[DD-PBE0 on HSE06 geometries] alpha-Al2O3 [R-3c, no. 167], platinum interstitial, charge -1, spin 1/2, about C1 symmetry, nucleus: Al with 4 O at 1.77 to 2.00 Å, 2.29 Å from the atom with the most spin (remark: this charge is never the stable one; the isotropic part lacks core polarization): ²⁷Al isotropic hyperfine coupling constant = 131 MHz, ²⁷Al anisotropic hyperfine constant b (A∥ = a + 2b) = 6.33 MHz
[PBEsol on r²SCAN geometries] IrSi [Pnma, no. 62], copper replacing silicon (remark: not checked against measurements): Cu impurity formation energy, referenced to bulk Cu and bulk Si = 2.63 eV
[PBEsol ΔSCF on r²SCAN+rVV10 geometries] uncovered (111) face of palladium, C atom (bonded to 2 H and 2 C; one of 2 alike) of intact adsorbed Ru(EtCp)2, 0.95 nm⁻² coverage (remark: its lab check passed, but had no case like this; partly dissociated, with a bond stretched by over 18%): E_B(C 1s) (E_F = 0, calibrated to one experimental line) = 284.51 eV
[r²SCAN on HSE06 geometries] GaN, cadmium replacing gallium, charge 0, spin 1/2, about Cs symmetry, nucleus: Cd with 4 N at 2.14 to 2.26 Å, part of the defect, 2.26 Å from the atom with the most spin (remark: the isotropic part lacks core polarization): isotropic hyperfine parameter a(¹¹¹Cd) = 253 MHz, axial part (A∥ − a_iso)/2 of the cadmium-111 hyperfine interaction = -32.4 MHz
[rev-vdW-DF2] parallel bilayer of CdI2-type ZnCl2 in AbC BcA stacking, atomic planes listed from the bottom, A/B/C for anions and a/b/c for cations (remark: not checked against measurements): total energy relative to the AbC AbC-stacked bilayer = 1.14 meV per unit cell, perpendicular distance between facing atomic planes of neighbouring layers = 3.103 Å, interlayer shear mode of rigid layers = 16.1 1/cm, interlayer breathing mode frequency in the rigid-layer approximation = 35.7 1/cm
[r²SCAN+rVV10] a-Y2O3, one Ar atom (remark: not checked against measurements; a learned potential made the glass): ΔE_sol (free gas → lowest-energy site, negative if exothermic, median over 5 cells) = 1.09 eV, ΔE_sol with ZPE (most stable site, relative to the free gas, < 0 if bound, median of 5 cells) = 1.12 eV
[r²SCAN] carbon on the oxygen site near the interface of a-HfO2 on a-InGaZnO4, 1.0 Å into the a-InGaZnO4 from interface 2 (remark: one site in one model; a metastable level in HSE06; the glass itself may hold the carrier; includes a wider rearrangement of the stack; the same calculation in HSE06 missed its lab check): +5/+4 trap level above the valence band edge of amorphous InGaZnO4 = 1.18 eV
[GGA-PBEsol] HfO2 (polar orthorhombic Pca2₁) doped with Er on 6.25% of the cation sublattice and charge-balanced by vacancies on 1.56% of O sites, polar-phase (001) in-plane lattice, ε_∥ = 0%, this phase in its lowest-energy epitaxial orientation, single quasirandom Hf30Er2O63 supercell (remark: not checked against measurements): ΔE relative to the polar Pca2_1 film = 0.0 meV per formula unit